Simulation summary

Crystal  Symmetry  System  Method  Remark  Result
Ti3AlC  Pm-3m  -  mBEEF  -  density of states within about 0.2 eV of the Fermi energy 0.559 states/eV per atom
monoclinic TiWZrN2  Cc, #9  -  GGA-PBEsol  -  density of states within about 0.2 eV of the Fermi energy 0.315 states/eV per atom; modulus of rigidity (Hill average) 139.9 GPa; VRH-averaged elastic modulus E 358.6 GPa; Poisson's ratio (Hill) 0.282; longitudinal sound velocity v_l (polycrystalline) 6.864 km s⁻¹; isotropic aggregate V_S 3.784 km s⁻¹
rhombohedral Pt3Ba  R-3m, #166  uniaxially strained by -4.5% along [11-20], zero transverse strain  HSE  -  density of states within about 0.2 eV of the Fermi energy 0.351 states/eV per atom; avg. Fermi velocity v_F 7.338 10⁵ m/s; strain energy per atom 47.94 meV per atom; σ (uniaxial, tension positive) -13.92 GPa
hexagonal AuAgRb2Te2  P-6m2, #187  same cell size and shape as K2AgAuTe2  LDA  -  density of states within about 0.2 eV of the Fermi energy 0.031 states/eV per atom
tetragonal Y2NBi  P4/nmm, #129  ε_biax = -2% in the (110) plane  r²SCAN  -  density of states within about 0.2 eV of the Fermi energy 0.075 states/eV per atom; strain energy per atom 11.55 meV per atom; average in-plane stress (tensile positive) -4.151 GPa
rhombohedral InZnAgBa  R3m, #160  -  HSE  -  density of states within about 0.2 eV of the Fermi energy 0.669 states/eV per atom; avg. Fermi velocity v_F 4.294 10⁵ m/s
Hf3ZrN2  Amm2  on the lattice of ZrTi3N2  r²SCAN  -  density of states within about 0.2 eV of the Fermi energy 0.390 states/eV per atom
hexagonal molybdenum phosphide  -  applied [11-20]–[1-100] shear of +1.5%  WC  -  density of states within about 0.2 eV of the Fermi energy 0.408 states/eV per atom; avg. Fermi velocity v_F 5.993 10⁵ m/s
tetragonal RuSrP  P4/nmm, #129  ε_biax = -0.8% in the (001) plane  r²SCAN  -  density of states within about 0.2 eV of the Fermi energy 0.506 states/eV per atom; strain energy per atom 1.689 meV per atom; average in-plane stress (tensile positive) -1.462 GPa
tetragonal Cu5Ag  P4/mmm, #123  uniaxial strain ε = +0.75% along [110]  LDA  -  density of states within about 0.2 eV of the Fermi energy 0.289 states/eV per atom; strain energy per atom 0.228 meV per atom; σ (uniaxial, tension positive) 0.829 GPa
Ti2GaN  P63/mmc  on the lattice of Ti2AlN  r2SCAN-L  -  density of states within about 0.2 eV of the Fermi energy 0.420 states/eV per atom
orthorhombic platinum monogermanide  -  -  vdW-DF2  -  density of states within about 0.2 eV of the Fermi energy 0.361 states/eV per atom
monoclinic Pd2ScAg2  C2/m, #12  -  r2SCAN-L  -  density of states within about 0.2 eV of the Fermi energy 0.478 states/eV per atom
tetragonal RhCuHf2  P4/mmm, #123  -  WC  -  density of states within about 0.2 eV of the Fermi energy 0.981 states/eV per atom; avg. Fermi velocity v_F 3.478 10⁵ m/s
rhombohedral AuMo2C  R3m, #160  -  GGA-PBEsol  -  density of states within about 0.2 eV of the Fermi energy 0.776 states/eV per atom; avg. Fermi velocity v_F 3.270 10⁵ m/s; modulus of rigidity (Hill average) 80.28 GPa; VRH-averaged elastic modulus E 216.0 GPa; C11 336.4 GPa; C12 144.6 GPa
SrNi2P2  I4/mmm  -  LDA  doubtful: it relaxed to a cell whose proportions differ from the given one's by over 8%  density of states within about 0.2 eV of the Fermi energy 0.614 states/eV per atom
tetragonal SnRh2Ti  I4/mmm, #139  -  HISS  -  density of states within about 0.2 eV of the Fermi energy 0.086 states/eV per atom
tetragonal NiMnTiHf  P4mm, #99  same cell size and shape as HfTiMnRh  r2SCAN+rVV10  -  density of states within about 0.2 eV of the Fermi energy 0.666 states/eV per atom; avg. Fermi velocity v_F 3.519 10⁵ m/s
orthorhombic AlZn3  Cmmm, #65  -  LDA (VWN)  doubtful  density of states within about 0.2 eV of the Fermi energy 0.271 states/eV per atom
tetragonal AuPd2  I4/mmm, #139  -  LDA  -  density of states within about 0.2 eV of the Fermi energy 1.304 states/eV per atom; avg. Fermi velocity v_F 3.087 10⁵ m/s
cubic RuMoNb2  Fm-3m, #225  -  HSE  -  density of states within about 0.2 eV of the Fermi energy 0.284 states/eV per atom; avg. Fermi velocity v_F 5.158 10⁵ m/s
orthorhombic Pt2Nb  Immm, #71  -  GGA-PBEsol  -  density of states within about 0.2 eV of the Fermi energy 0.531 states/eV per atom; avg. Fermi velocity v_F 6.277 10⁵ m/s; Drude ħω_p (rms average over x, y and z) 6.273 eV; bulk resistivity × MFP, directional mean 8.768 10⁻¹⁶ Ω m²
rhombohedral InY2P  R-3m, #166  -  r²SCAN  -  density of states within about 0.2 eV of the Fermi energy 0.424 states/eV per atom; avg. Fermi velocity v_F 5.681 10⁵ m/s; Drude ħω_p (rms average over x, y and z) 3.925 eV; Drude plasma frequency for light polarized in the basal plane 4.259 eV; ħω_p,c 3.152 eV; bulk resistivity × MFP, directional mean 19.80 10⁻¹⁶ Ω m²
tetragonal ZnNiPtTi  I-4m2, #119  -  vdW-DF  -  density of states within about 0.2 eV of the Fermi energy 0.625 states/eV per atom; avg. Fermi velocity v_F 1.958 10⁵ m/s
BaYPt2  Amm2  -  GGA-PBEsol  -  density of states within about 0.2 eV of the Fermi energy 0.497 states/eV per atom; avg. Fermi velocity v_F 4.906 10⁵ m/s; modulus of rigidity (Hill average) 21.82 GPa; VRH-averaged elastic modulus E 56.60 GPa; Drude ħω_p (rms average over x, y and z) 3.906 eV; bulk resistivity × MFP, directional mean 18.67 10⁻¹⁶ Ω m²
tetragonal Pt2RhSc  P4/mmm, #123  uniaxial strain ε = -1% along [100]  OFR2  -  density of states within about 0.2 eV of the Fermi energy 0.820 states/eV per atom; avg. Fermi velocity v_F 4.337 10⁵ m/s; strain energy per atom 1.127 meV per atom; σ (uniaxial, tension positive) -2.171 GPa
rhombohedral SnHgAsSb  R3m, #160  -  GGA-PBEsol  -  density of states within about 0.2 eV of the Fermi energy 0.119 states/eV per atom; modulus of rigidity (Hill average) 15.96 GPa; VRH-averaged elastic modulus E 42.87 GPa; C11 81.44 GPa; C12 44.15 GPa; C13 22.82 GPa
rhombohedral MoWTaP3  R3, #146  -  LAK  -  density of states within about 0.2 eV of the Fermi energy 0.492 states/eV per atom
LaAgSb  P-6m2  -  BEEF-vdW  -  density of states within about 0.2 eV of the Fermi energy 0.899 states/eV per atom; avg. Fermi velocity v_F 2.967 10⁵ m/s; Drude ħω_p (rms average over x, y and z) 3.091 eV; Drude plasma frequency for light polarized in the basal plane 3.114 eV; ħω_p,c 3.042 eV; bulk resistivity × MFP, directional mean 17.27 10⁻¹⁶ Ω m²
orthorhombic AlBa2Si3  Imm2, #44  -  HISS  -  density of states within about 0.2 eV of the Fermi energy 0.412 states/eV per atom
tetragonal RuTi2  P4/mmm, #123  -  HSE  -  density of states within about 0.2 eV of the Fermi energy 0.583 states/eV per atom
orthorhombic molybdenum monoboride  -  +3.6% equibiaxial strain in (100), other strain components zero  r²SCAN  -  density of states within about 0.2 eV of the Fermi energy 0.471 states/eV per atom; avg. Fermi velocity v_F 5.712 10⁵ m/s; strain energy per atom 58.71 meV per atom; average in-plane stress (tensile positive) 23.31 GPa